Computed values

LDA gives the (110) surface plane of B2 TiRu (8.6 Å slab) (remark: doubtful: it includes the strain energy of another functional's geometry) a specific surface energy of 3.08 J/m2. HSE06 gives a substitutional In impurity at the Si site (In_Si) in Zr₂Rh₃Si (space group No. 166) (substituted fraction x = 1/4) an electronic density of states near the Fermi level (within about 0.4 eV) of 0.430 states/eV per atom. r²SCAN gives the (110) surface plane of Ta₄Nb₂C₅ (space group No. 12) (9.0 Å slab) a specific surface energy of 2.98 J/m2. r²SCAN predicts that Hf substituting for Ti (site 1 of 3) in Ti5Ta3C4 (space group R3m) (1 in 20) has an electronic density of states near the Fermi level (within about 0.4 eV) of 0.597 states/eV per atom. HSEsol predicts that Pd₃Au₄ (space group No. 71) has a computed energy band gap of 0.00 eV. GAM predicts that CaRuAsF (space group No. 129) (remark: doubtful: it includes the strain energy of another functional's geometry) has a formation enthalpy of -1.70 eV atom⁻¹. SevenNet-l3i5 (machine-learned potential) gives a neutral Ge antisite on the Ni site (Ge_Ni) in PdNiGe (space group No. 129) (24-atom supercell, elemental reference states) a formation energy E_f of 1.45 eV. HSE06 predicts that Rb₃K₃Pd₃SiC₅ (space group No. 157) (middle dopant pair) (remark: doubtful) has a pair interaction energy (negative = attractive) of 0.936 eV.